DFT results

Ca2HfO6Rh (space group P21/c) / DFT (r2SCAN) / electronic density of states N(E_F) with SO coupling 0.18 per eV per atom / atomisation energy per atom including spin-orbit effects 6.00 eV/atom